Calculated properties

monoclinic In6P4SbAs (C2, No. 5); PBE; enthalpy of mixing ΔH_mix from the C2221 end members In3P2As and In3P2Sb: 4.197 meV/atom
C40 VSi2(0001) surface (P6422, No. 181), 10.6 Å film; r2SCAN; total magnetic moment per atom: 0.3 μ_B/atom
tetragonal ordered Sn0.5Ge0.5O2 (I41md, No. 109); PBEsol (remark: doubtful); mean electronic dielectric constant ε∞: 4.619; static refractive index n(0) averaged over directions: 2.149
Heusler Ni2MnSn (Fm-3m), (110) surface, 6.3 Å film; PBEsol; total magnetic moment per atom: 1.1 μ_B/atom
rhombohedral Sb(0001) surface (R-3m, No. 166), 14.7 Å film; PBEsol; specific surface energy: 0.3 J m-2
tetragonal ordered Zr0.5Ti0.5C (P4/mmm, No. 123), neutral zirconium-on-titanium antisite, 32-atom cell, from the pure elements; PBE; energy of formation: -0.3 eV
tetragonal Mo5As4 (molybdenum arsenide) (I4/m, No. 87), (1 1 0) slab, 13.5 Å film; PBEsol; near-Fermi-level density of states (DOS, window half-width ≈ 0.2 eV): 0.568 states/eV per atom
Al2PAs (R3m); PBE0@PBE; calculated lowest direct bandgap: 3.649 eV
rhombohedral GeSnPCl(11-20) surface (R3m, No. 160), 3.9 Å film; PBEsol; IP: 4.5 eV
orthorhombic GaAl2N3 (gallium aluminum nitride) (Cmc21, No. 36), mercury at the gallium position, 1 in 4; LAK; calculated ε(lowest unoccupied) − ε(highest occupied): 0.000 eV
hexagonal ordered InTe0.5Se0.5 (P63mc, No. 186); LDA; bulk modulus B: 27 GPa
L12 Au3Pd; PET-MAD-S 1.6 (machine-learned potential); bulk modulus B: 119 GPa
orthorhombic GeSe; HSE06@PBE; calculated bandgap energy: 1.1 eV; vs measured: band gap 1.08 eV (indirect)
monoclinic Fe5Pt3Ni4 intermetallic (Pm, No. 6); PBEsol; near-Fermi-level density of states (DOS, window half-width ≈ 0.4 eV): 0.997 states/eV per atom; spin polarization near the Fermi level: -33.87 %; maximum local spin moment: 2.813 Bohr magnetons
tetragonal AgO(0 0 1) surface, 9.2 Å film; MACE-MPA-0 (machine-learned potential); specific surface energy: 0.6 J m-2
orthorhombic ordered Sn0.5Si0.5O2 (Cmmm, No. 65); r2SCAN; lattice parameter along the a axis: 6.251 Å; b-axis lattice constant: 6.422 Å; cell length c: 2.945 Å
tetragonal FeNi2 intermetallic (I4/mmm, No. 139), (0 0 1) slab, 21.2 Å film; PBE; near-Fermi-level density of states (DOS, window half-width ≈ 0.2 eV): 0.867 states/eV per atom; spin polarization near the Fermi level: -59.79 %; maximum local spin moment: 2.662 Bohr magnetons
orthorhombic NaTaO3 (sodium tantalum oxide) (Cmcm, No. 63), (1 0 0) slab, 10.8 Å film; MS2; calculated bandgap energy: 3.6 eV; vs measured: bulk NaTaO3 (perovskite, Pnma): band gap 4.0 eV (powder, solid-state synthesis at 850 °C)
rhombohedral ZnSiN2(11-20) surface (R-3m, No. 166), 5.6 Å film; PBE (remark: doubtful: it includes the strain energy of another functional's geometry); specific surface energy: 1.2 J m-2
orthorhombic VNbO4 (vanadium niobium oxide) (Imm2, No. 44), (1 0 0) slab, 8.0 Å film; r²SCAN+rVV10; IP: 4.7 eV
rutile WO2(1 1 0) surface, 7.0 Å film; PBEsol; average nearest-neighbor distance ⟨dNN⟩: 1.938 Å; slab thickness between the outermost nuclei: 6.941 Å; shortest interatomic distance d_min: 1.850 Å
monoclinic BiSb3Se2Te4 (Cm, No. 8), sheet, 1 layer; r²SCAN+D3(BJ); IP: 5.2 eV
In4Te3 (R-3m); PBE+D3(BJ) (remark: doubtful); near-Fermi-level density of states (DOS, window half-width ≈ 0.4 eV): 0.454 states/eV per atom
TiSi3C4 (P3m1), Al substituting for Si (site 1 of 3), 1 in 12; LDA (remark: doubtful: it includes the strain energy of another functional's geometry); ΔE_sub: 1.7 eV